Calculated properties

We ran r²SCAN on ordered Sn0.5Si2Ge1.5C (No. 8) (remark: doubtful: it includes the strain energy of another functional's geometry) and found that its energy of formation is 0.29 eV per atom.